First-principles data

crystal	space group	case	functional	bulk elastic modulus [GPa]
luzonite-type In$_{0.75}$Ga$_{0.25}$As	P-43m, No. 215	-	GGA-PBE	51
ScIn2GaO6	R-3	R-3 order with 100% unlike pairs	SevenNet-0+D3(BJ) (machine-learned potential)	171